DFT results

With RPBE, we obtain for Rh(111)-supported Pt3Rh at 250 °C under a pressure of 3000 Pa (remark: counted from water less hydrogen) an energy of O* of 1.48 eV.
Calculations on Ir(111)-supported Au3Ag at 200 °C under a pressure of 1000 Pa with RPBE (remark: counted from water less hydrogen) yield an energy of O* of 2.67 eV.
With VASP (RPBE), we obtain for Rh on Ru(0001) at 100 Pa and 90 °C (remark: counted from water less hydrogen) an energy of O* of 0.77 eV.
Calculations on Cu/Ni/Cu(111) at −1% strain, 150 °C, 10000 Pa with our DFT code (PBE) (remark: counted from water less hydrogen) yield an energy of O* of 0.94 eV.
With VASP (RPBE), we obtain for Ir/Ru(0001) with an interlayer of Re (100 °C, 100 Pa) (remark: counted from water less hydrogen) an energy of O* of 1.52 eV.
With RPBE, we obtain for Ir3Ru/Ru(0001) at −1.2% strain, 85 °C, 10000 Pa (remark: counted from water less hydrogen) an energy of O* of 0.80 eV.
Calculations on Cu/Pd(111), 85 °C, 10000 Pa with our DFT code (PBE) (remark: counted from water less hydrogen) yield an energy of O* of 0.61 eV.
Calculations on Au(111)-supported Au3In at 300 °C under a pressure of 100 Pa with RPBE (remark: counted from water less hydrogen) yield an energy of O* of 2.03 eV.